[optB88-vdW] filled β-cristobalite-type CsTaN2: formation energy per atom = -1.39 eV/atom